{"formula": "double perovskite barium indium niobate", "xc": "r2SCAN+rVV10", "formation enthalpy [eV/atom]": -2.98}